compound; system; theory; remark; lg(k_fwd/s⁻¹) at 200 °C; lg(k_fwd/s⁻¹) at 300 °C; lg(k_fwd/s⁻¹) at 400 °C; log10 of the site-normalized backward rate constant in s⁻¹ at unit coverages, 300 °C
elementary step RhCl(CO)* → RhCl* + CO* on Rh(111) at an I precoverage of 4.0 nm⁻²; cell cross-section 1.01 nm^2; harmonic transition-state theory on r2SCAN+rVV10//rev-vdW-DF2; "the same calculation in rev-vdW-DF2 missed its lab check on clean surfaces' barriers; the barrier may be too high, as the path starts above the reactants' lowest state; the saddle has no imaginary mode on a rigid slab; the slab's lower magnetic state isn't used"; 5.5; 6.7; 7.6; 8.3